Calculated properties

oxygen on Ti(0001), after 100 L of O2 at 300 K was studied in kinetic Monte Carlo on BEEF-vdW (VASP), where its surface coverage of O atoms equals 1 ML.

Within PET-MAD (a learned potential), B hopping along Si¹⁺-O-Si²⁺ at a thick rough Si(001)/SiO2 interface, model C (across 20: Si-O-Si 143°) is found to have an energy change ΔE of the diffusion jump of 0.440 eV.

Within CCSD(T) (Psi4, basis: cc-pV(T+d)Z), the insertion of CF2 into H3Si-SiH3 is found to have an insertion barrier ΔE‡ of 65.15 kJ/mol.

oxygen on Re(0001) at +1% strain was studied in the mean of r2SCAN and BEEF-vdW, where its oxygen adsorption energy (θ = 1/4 ML) equals -3.63 eV, its incremental adsorption energy of O from 1/4 to 1/2 ML coverage equals -3.49 eV and its energy change ΔE for reversing the order of the top two layers beneath an oxygen adlayer equals 0.00 eV atom⁻¹.

the compound H<sub>3</sub>Si–OSiF<sub>3</sub> was studied in CCSD(T) (PySCF, basis: def2-TZVPD), where its reaction energy with a CF radical equals -1.039 eV.

Tl hopping along Si³⁺-Si³⁺-O in amorphous SiO2 with an oxygen vacancy (entry 2: Si-Si 2.32 Å, Si-O-Si 117°) at +0.2% strain was studied in HSE, where its formation energy E<sub>f</sub> relative to the atom in bulk crystalline Si equals 1.93 eV, its energy change ΔE of the diffusion jump equals -2.52 eV and its migration barrier equals 0.26 eV.

Within r2SCAN (CP2K, on a learned potential's structure), an elementary silicon diffusion step along the O–Si⁴⁺–O linkage in model A of the Si(001)–SiO<sub>2</sub> boundary (around site 18, Si–O–Si = 144° and 154°) is found to have a migration barrier of 1.77 eV.

Within a tunnelling model on HSE06 with spin–orbit coupling, the B-doped a-Ti<sub>0.50</sub>Si<sub>0.50</sub>/Si contact (sample 26, dopant on Si site 1 in plane 3, with 4 Si neighbors) is found to have a base-10 logarithm of the contact resistivity in Ω·cm² of -8.76.

chemisorbed oxygen on Mo/Al(111) capped with one monolayer of Al (+2% strain) was studied in r2SCAN (VASP, four layers), where its oxygen adsorption energy (θ = 1/4 ML) equals -4.38 eV and its ΔWF at 1/4 ML coverage equals -0.10 eV.

Within ωB97M-V (PySCF), the pathway for BCl insertion into the H<sub>3</sub>C-SiH<sub>3</sub> bond is found to have a reaction energy E<sub>rxn</sub> of -247.18 kJ/mol.

Within r²SCAN, S for Si in plane 4 (site 2, with 3 Ge and 1 Si as neighbours) at a contact of amorphous Ti0.33(Si,Ge)0.67 on Si0.5Ge0.5, sample 4 is found to have a V<sub>doped</sub> − V<sub>undoped</sub> of 8.02 Å3, an energy change remaining after removal of the dopant of 0.00060 eV and a magnitude of the residual volume change ΔV<sub>res</sub> after dopant removal of 0.14 Å3.

P_i in the a-Ti<sub>0.50</sub>Si<sub>0.50</sub> layer of a contact to Si (site 2, coordination 3 Ti + 5 Si, sample 23) was studied in HSE06 (VASP, unrelaxed, k points: 4), where its energy of segregation from the bulk equals 2.29 eV and its Φ<sub>Bn</sub> shift equals 0.013 eV.

a Σ3(112) GB in Cu with P segregated to the large-volume substitutional site was studied in r²SCAN, where its segregation energy per defect equals -0.0900 eV and its excess volume equals 0.929 Å.

Mo Σ5(210) GB + 2V_Mo (loose and tight sites) was studied in r2SCAN (VASP, on a learned potential's structure, cutoff ev: 450, mesh ang: 32, semicore: True), where its segregation energy per defect equals -2.34 eV and its γ<sub>GB</sub> equals 3.289 J/m^2.

Within r2SCAN (VASP, on a learned potential's structure, coarse mesh), a Σ5(210) grain boundary in Rh with B in hole 1 and P for its roomy atom is found to have a segregation energy per defect of -1.25 eV.

the S-doped Cu Σ27(115) grain boundary (compact substitutional site) was studied in r²SCAN, where its segregation energy per defect equals -0.5 eV, its γ<sub>GB</sub> equals 0.32 J/m^2, its excess volume equals 1.33 Å and its specific resistance equals 0.751 fΩ m².

Within a tunnelling model on HSE06 with spin–orbit coupling, As_i in the a-Ti<sub>0.50</sub>Si<sub>0.50</sub> layer of a contact to Si (site 3, coordination 2 Ti + 6 Si, sample 6) is found to have a base-10 logarithm of the contact resistivity in Ω·cm² of -9.10.

Within kinetic Monte Carlo on BEEF-vdW (VASP), O on V(110) exposed to 200 L O<sub>2</sub> at 400 K is found to have a surface coverage of O atoms of 1 ML.

Within r²SCAN, a Σ9(114) grain boundary in W with O at interstitial site 1 is found to have a segregation energy per defect of -2.41 eV and an excess volume of 0.470 Å.

Within r²SCAN, a Σ13(320) grain boundary in Rh with S in hole 1 and P for its roomy atom and P for its tight atom is found to have a segregation energy per defect of -1.42 eV, a γ<sub>GB</sub> of -1.05 J/m^2 and an excess volume of 1.75 Å.

Within r²SCAN, P_Si at the a-Ti<sub>0.50</sub>(Si,Ge)0.50/Si<sub>0.5</sub>Ge<sub>0.5</sub> contact (sample 3, plane 3, site 1, neighbours: 2 Ge, 2 Si) is found to have a V<sub>doped</sub> − V<sub>undoped</sub> of 5.98 Å3, an energy change remaining after removal of the dopant of -0.00065 eV and a magnitude of the residual volume change ΔV<sub>res</sub> after dopant removal of 0.89 Å3.

Within HSE06 (our DFT code, unrelaxed, k points: 2), a-Ti<sub>0.62</sub>(Si,Ge)0.38/Si<sub>0.5</sub>Ge<sub>0.5</sub> interface model 1 with B_Ge in plane 3 (site 3, first shell of 2 Ge and 2 Si) is found to have an energy of segregation from the bulk of -0.27 eV and a Φ<sub>Bn</sub> shift of 0.556 eV.

the Σ3(111) GB in Mo with interstitial O at site 2 in a 2× supercell was studied in r2SCAN (our DFT code, on a learned potential's structure, mesh ang: 32), where its segregation energy per defect equals -2.53 eV and its γ<sub>GB</sub> equals 0.9 J/m^2.

atomic oxygen on a -2% strained Ag(111) surface was studied in r2SCAN (VASP, free layers: 2, k points: 12, layers: 4), where its oxygen adsorption energy (θ = 1/4 ML) equals -0.33 eV and its ΔWF at 1/4 ML coverage equals 1.29 eV.